Computed values

Cu substituting for Ti at the Σ13 (510)[001] symmetric tilt grain boundary in rock-salt TiN, substitutional at the most open Ti site, one solute per 0.91 nm²
functional: r2SCAN
remark: not checked against measurements
segregation energy from a substitutional site in bulk TiN (negative if bound): -0.70 eV

gas-phase reaction VCl₄ + HI → VCl₃I + HCl
functional: ωB97X-D3(BJ)
V-Cl distance (reacting bond in the first reactant): 2.12 Å
V-Cl Mayer bond order (reacting bond in the first reactant): 1.20
Hirshfeld charge on the V in the first reactant: 0.34 e
H-I distance (reacting bond in the second reactant): 1.61 Å
H-I Mayer bond order (reacting bond in the second reactant): 0.99

reaction Zr(CH3O)(MeCp)(CH3)* → Zr(MeCp)(CH3)* + CH3O* on Si-terminated ZrSi2(021) (axes c < a < b)
functional: harmonic transition-state theory on RPBE//rev-vdW-DF2
log10 of the forward rate constant in s⁻¹ (200 °C): 7.9
log10 of the forward rate constant in s⁻¹ (300 °C): 8.8
log10 of the forward rate constant in s⁻¹ (400 °C): 9.4
log10 of the backward rate constant in s⁻¹ (300 °C, per site at unit coverages): 5.3

Sn_Ga point defect close to the interface of amorphous HfO₂ on amorphous InGaZnO₄, 1.2 angstroms inside the InGaZnO₄ (amorphous) from interface 1
functional: HISS
remark: one site in one model; one charge is only metastable; the glass itself may hold the carrier; includes a wider rearrangement of the stack; an unsure charge correction; the same calculation in HSE06 missed its lab check
transition level above valence band of amorphous InGaZnO4 (+1/-1): 4.33 eV